Simulation summary

reaction Rh(acac)(CO)2* → Rh(acac)(CO)* + CO* on Rh(111), acac: acetylacetonate by rev-vdW-DF2 -> Rh-C distance in the transition state (breaking bond) 2.66 Å, magnitude of the transition state's imaginary frequency (rigid slab) 197 cm-1, net Bader charge on the adsorbate in the transition state -0.44 e, zero-point correction to the forward barrier -0.02 eV